First-principles data

Calculations on MgZnHfTiN4 [P2/m] with DFT (PBEsol) yield an elastic-constant Debye temperature TD of 602.7 K.
Calculations on ZrRhCuSi2 [I-4m2] with DFT (PBEsol) yield a mean density of states in a window of roughly ±0.2 eV centred on EF of 0.486 states/eV per atom, a Hill-averaged shear modulus GH of 76.24 GPa, a Young's modulus (Voigt–Reuss–Hill average) of 200.7 GPa, an elastic stiffness coefficient c11 of 234.5 GPa, an elastic stiffness coefficient c12 of 142.5 GPa and an elastic stiffness coefficient c13 of 148.1 GPa.
With TPSSh, we obtain for VPtGa [F-43m] (on the lattice of NbPtGa) a theoretical lowest direct band-gap energy E_dir of 0.900 eV.
Calculations on LuNi3Cu2 [P6/mmm] with HISS+SOC yield a mean density of states in a window of roughly ±0.4 eV centred on EF of 0.385 states/eV per atom.
Calculations on ScNbO4 [F-43m] (on the lattice of AlNbO4) with SevenNet-0+D3(BJ) (machine-learned potential) (remark: without LO-TO splitting) yield a top zone-centre optical mode of 1205 cm^-1.
Calculations on Cd2Zn3S4Se [I-4m2] with HSE06 hybrid DFT (remark: doubtful) yield a directional harmonic mean hole mass ⟨1/mh*⟩⁻¹ of 0.434 m_0.
With DD-RSH-CAM, we obtain for WMoO4 [R3m] a theoretical E_gap of 1.03 eV.
With r2SCAN meta-GGA, we obtain for Na2LaBiTeS3 [Pm] (-0.5% uniaxial strain along [001]) a first-shell Bi bond distance (max.) of 3.055 Å and an average Poisson strain of 0.161 %.